{"compound": "Ga₂B₄As₃Sb₃", "space_group": "No. 156", "system": "neutral antimony vacancy defect (site 3 of 3), 36-site supercell", "method": "r2SCAN meta-GGA", "average nearest-neighbor outward relaxation at the defect site [Å]": -0.100, "largest atomic shift in the host crystal [Å]": 2.920}
{"compound": "Fe₂LaBa₃O₉", "space_group": "No. 164", "system": "neutral barium vacancy defect (12-fold site), 30-site supercell", "method": "r2SCAN meta-GGA", "average nearest-neighbor outward relaxation at the defect site [Å]": 0.029, "largest atomic shift in the host crystal [Å]": 0.174}
{"compound": "Al₄Ni₂MoTi", "space_group": "No. 25", "system": "neutral aluminum vacancy defect (next to 6 Al, 2 Mo, 2 Ni and 2 Ti), 32-site supercell", "method": "r2SCAN meta-GGA", "average nearest-neighbor outward relaxation at the defect site [Å]": -0.018, "largest atomic shift in the host crystal [Å]": 0.112}
{"compound": "Cs2Pt3Te4", "space_group": "Fmmm", "system": "neutral Cs vacancy, 36-atom cell", "method": "r2SCAN meta-GGA", "average nearest-neighbor outward relaxation at the defect site [Å]": -0.082, "largest atomic shift in the host crystal [Å]": 1.924}